Computed values

GLLB-SC gives nitratine (NaNO3) (+2.4% (0001) biaxial strain) a calculated band-gap energy of 5.67 eV.